Calculated properties

Calculations on MgV2O6 (space group C2/m, no. 12) with r2SCAN yield a formation enthalpy of -2.66 eV atom⁻¹. Experimentally, it has a formation enthalpy of -526.19 kcal/mol (298 K).
Calculations on ZnCd5Se6 (space group C2, no. 5) with PBEsol yield a formation enthalpy of -0.49 eV atom⁻¹.
Calculations on SnPbTi2O6 (space group I4mm) with PBEsol yield a formation enthalpy of -2.37 eV atom⁻¹.
Calculations on Mo2BGa (space group P6_3/mmc, no. 194) with r2SCAN yield a formation enthalpy of -0.26 eV atom⁻¹.
With OFR2, we obtain for YGe2 (space group I4/mmm, no. 139) a formation enthalpy of -0.43 eV atom⁻¹.
Calculations on AsOCl (space group P4/nmm, no. 129) with SCAN+rVV10 yield a formation enthalpy of -0.94 eV atom⁻¹.
With PET-OMAD-S (machine-learned potential), we obtain for Nb4CN (space group Cmmm, no. 65) a formation enthalpy of -0.76 eV atom⁻¹.
Calculations on ordered BaAl2Si1.5Sn0.5 (space group P-4m2, no. 115) with PET-MAD-S 1.6 (machine-learned potential) yield a formation enthalpy of -0.26 eV atom⁻¹.
Calculations on Sr6SeTe3S2 (space group C2, no. 5) with PET-MAD-S 1.6 (machine-learned potential) yield a formation enthalpy of -2.23 eV atom⁻¹.
With OFR2, we obtain for ordered Hf0.25Zr0.75Pd2 (space group Immm, no. 71) a formation enthalpy of -0.77 eV atom⁻¹.
With r2SCAN, we obtain for Fe2C (space group I4/mcm, no. 140) a formation enthalpy of 0.42 eV atom⁻¹. Measurements on Fe2C (phase not stated) find a formation enthalpy of 20.6 kJ/mol (298 K).
Calculations on CaMgC3 (space group Pmn2_1, no. 31) with vdW-DF-cx (remark: doubtful: it includes the strain energy of another functional's geometry) yield a formation enthalpy of 0.08 eV atom⁻¹.
With LDA, we obtain for IrCoAl2 (space group Fm-3m, no. 225) a formation enthalpy of -0.83 eV atom⁻¹.
Calculations on Zr2AgZn (space group P4/mmm, no. 123) with SOGGA yield a formation enthalpy of -0.17 eV atom⁻¹.
With HSE06, we obtain for WNiCu2 (space group P4mm, no. 99) a formation enthalpy of 0.21 eV atom⁻¹.
With rVV10, we obtain for Y2CuAl3 (space group Cm, no. 8) (remark: doubtful: it includes the strain energy of another functional's geometry) a formation enthalpy of -0.46 eV atom⁻¹.